Within r²SCAN, a neutral S-on-Na antisite (site 2 of 2) in beta-NaS in P63/mmc (32-atom cell) is found to have a net spin magnetisation per cell of 1 μB and a largest atomic spin magnetic moment of 0.215 μB.